DFT results

Compound  Symmetry  Theory  Result
(11-20)-oriented Er6Pd2Si surface  P-62m  r2SCAN+rVV10  surface energy 1.2 J/m2
CaPt8Zn23  P4/mmm  DFT (PBEsol)  volume 14 Å³/atom
(001)-oriented Na2TeO3 surface  P2_1/c  r2SCAN+rVV10  surface energy 0.4 J/m2
Pb2HfO4  P4_2/mbc  a calculation of effective masses (r2SCAN on HSE06's structure, without spin-orbit coupling)  density-of-states mass of the electrons 0.60 mₑ; density-of-states mass of the holes 3.04 mₑ; mean hole mass 1.33 mₑ; electrons' least distance to the next band, among the states near their edge 0.66 eV; electron mass in the lightest direction 0.31 mₑ; electron mass in the heaviest direction 0.86 mₑ